{"formula": "SrZnSn", "sg": "P-6m2", "xc": "GGA-PBEsol", "D(E) averaged from about 0.2 eV below to about 0.2 eV above EF [states/eV per atom]": 0.441}
{"formula": "Ba2Al2P2O", "sg": "I4/mmm", "case": "in the unit cell of Ba2Sc2P2O", "xc": "GGA-PBEsol", "D(E) averaged from about 0.2 eV below to about 0.2 eV above EF [states/eV per atom]": 0.418}
{"formula": "Ti4CN3", "sg": "Cmmm", "xc": "MS0", "D(E) averaged from about 0.2 eV below to about 0.2 eV above EF [states/eV per atom]": 0.353}
{"formula": "MnCo3Pt2Ni2", "sg": "P-4m2", "xc": "DFT-LDA", "D(E) averaged from about 0.2 eV below to about 0.2 eV above EF [states/eV per atom]": 1.273, "spin polarization ratio near the Fermi energy [%]": -7.74, "G_VRH [GPa]": 115.3, "E_VRH [GPa]": 294.2, "stiffness matrix element C11 [GPa]": 325.7, "stiffness matrix element C12 [GPa]": 177.7}
{"formula": "Ti2TaMn3", "sg": "P4/mmm", "xc": "r2SCAN meta-GGA", "remark": "doubtful: the cells may be in different spin or electronic states, so their differences needn't come from the stated change", "D(E) averaged from about 0.2 eV below to about 0.2 eV above EF [states/eV per atom]": 0.838}
{"formula": "Fe2CoPt2Ni", "sg": "P4mm", "xc": "HSE06 hybrid DFT", "remark": "doubtful: the cell isn't fully relaxed", "D(E) averaged from about 0.2 eV below to about 0.2 eV above EF [states/eV per atom]": 0.353, "spin polarization ratio near the Fermi energy [%]": -41.83, "maximum spin magnetic moment on a single atom [Bohr magnetons]": 3.511}
{"formula": "TiSe2 (titanium diselenide)", "sg": "R-3m", "xc": "r2SCAN+D3(BJ)", "D(E) averaged from about 0.2 eV below to about 0.2 eV above EF [states/eV per atom]": 0.220, "⟨vF⟩ [10⁵ m/s]": 3.570, "G_VRH [GPa]": 18.24, "E_VRH [GPa]": 46.92, "stiffness matrix element C11 [GPa]": 115.1, "stiffness matrix element C12 [GPa]": 26.25}
{"formula": "Hf2Zr2Al3", "sg": "P6/mmm", "xc": "HSE06 hybrid DFT", "D(E) averaged from about 0.2 eV below to about 0.2 eV above EF [states/eV per atom]": 0.300}
{"formula": "La5SbBi4", "sg": "I4/m", "case": "under uniaxial strain of +2% in the [001] direction, other dimensions fixed", "xc": "GGA-PBEsol", "D(E) averaged from about 0.2 eV below to about 0.2 eV above EF [states/eV per atom]": 0.146, "E_strained − E_unstrained [meV/atom]": 5.322, "σ_uniaxial (tensile > 0) [GPa]": 2.374}
{"formula": "KCuH3", "sg": "P63/mmc", "xc": "r2SCAN meta-GGA", "D(E) averaged from about 0.2 eV below to about 0.2 eV above EF [states/eV per atom]": 0.195, "G_VRH [GPa]": 19.30, "E_VRH [GPa]": 47.82, "stiffness matrix element C11 [GPa]": 47.15, "stiffness matrix element C12 [GPa]": 15.34, "stiffness matrix element C13 [GPa]": 3.34}
{"formula": "rock-salt HgO", "sg": "Fm-3m", "case": "at 8 GPa", "xc": "GGA-PBEsol", "D(E) averaged from about 0.2 eV below to about 0.2 eV above EF [states/eV per atom]": 0.368, "⟨vF⟩ [10⁵ m/s]": 3.364}
{"formula": "NiAs-type niobium monosulfide", "case": "at a pressure of 7.5 GPa", "xc": "DFT-LDA", "D(E) averaged from about 0.2 eV below to about 0.2 eV above EF [states/eV per atom]": 0.614, "⟨vF⟩ [10⁵ m/s]": 5.460}
{"formula": "Sr2IrPt", "sg": "R3m", "xc": "HSE06 hybrid DFT", "D(E) averaged from about 0.2 eV below to about 0.2 eV above EF [states/eV per atom]": 0.377, "⟨vF⟩ [10⁵ m/s]": 6.159}
{"formula": "MoFe2Pt3", "sg": "P4/mmm", "case": "-0.8% biaxial strain parallel to (001)", "xc": "BLYP", "D(E) averaged from about 0.2 eV below to about 0.2 eV above EF [states/eV per atom]": 0.705, "spin polarization ratio near the Fermi energy [%]": -12.53, "maximum spin magnetic moment on a single atom [Bohr magnetons]": 2.848}
{"formula": "MnRh5Co2", "sg": "I4/mmm", "xc": "GGA-PBEsol", "D(E) averaged from about 0.2 eV below to about 0.2 eV above EF [states/eV per atom]": 1.415, "spin polarization ratio near the Fermi energy [%]": 7.04, "G_VRH [GPa]": 143.6, "E_VRH [GPa]": 359.9, "stiffness matrix element C11 [GPa]": 379.4, "stiffness matrix element C12 [GPa]": 180.0}
{"formula": "B27 titanium monosilicide", "xc": "HSE06 hybrid DFT", "D(E) averaged from about 0.2 eV below to about 0.2 eV above EF [states/eV per atom]": 0.198}
{"formula": "ZnSbAs", "sg": "P3m1", "case": "biaxially strained by -4.5% in the (0001) plane, cell otherwise fixed", "xc": "GGA-PBEsol", "D(E) averaged from about 0.2 eV below to about 0.2 eV above EF [states/eV per atom]": 0.341, "⟨vF⟩ [10⁵ m/s]": 10.31, "E_strained − E_unstrained [meV/atom]": 48.75, "mean in-plane stress σ∥ (positive = tensile) [GPa]": -8.907}
{"formula": "Ti2Pd2Co2ZnAl", "sg": "P-4m2", "xc": "r2SCAN meta-GGA", "D(E) averaged from about 0.2 eV below to about 0.2 eV above EF [states/eV per atom]": 0.457, "G_VRH [GPa]": 67.36, "E_VRH [GPa]": 180.1, "stiffness matrix element C11 [GPa]": 221.2, "stiffness matrix element C12 [GPa]": 166.9, "stiffness matrix element C13 [GPa]": 158.5}
{"formula": "Mg2PdAl", "sg": "P4/mmm", "case": "uniaxial strain ε = -3.6% along [100]", "xc": "mBEEF", "D(E) averaged from about 0.2 eV below to about 0.2 eV above EF [states/eV per atom]": 0.312, "⟨vF⟩ [10⁵ m/s]": 9.670, "E_strained − E_unstrained [meV/atom]": 1.429, "σ_uniaxial (tensile > 0) [GPa]": -0.846}
{"formula": "NbMoNi3Al3", "sg": "Pmm2", "xc": "GGA-PBEsol", "D(E) averaged from about 0.2 eV below to about 0.2 eV above EF [states/eV per atom]": 0.851}
{"formula": "Pt3Ag5", "sg": "Cmmm", "xc": "r2SCAN-L", "remark": "doubtful", "D(E) averaged from about 0.2 eV below to about 0.2 eV above EF [states/eV per atom]": 0.387}
{"formula": "W2MoCo3", "sg": "Pmm2", "case": "+2.4% biaxial strain in the (010) plane", "xc": "AM05", "D(E) averaged from about 0.2 eV below to about 0.2 eV above EF [states/eV per atom]": 1.228}
{"formula": "TaW2S4Se2", "sg": "P3m1", "xc": "r2SCAN meta-GGA", "D(E) averaged from about 0.2 eV below to about 0.2 eV above EF [states/eV per atom]": 0.273}
{"formula": "SnTe2 (tin ditelluride)", "sg": "I4/mcm", "xc": "r2SCAN-L", "D(E) averaged from about 0.2 eV below to about 0.2 eV above EF [states/eV per atom]": 0.093}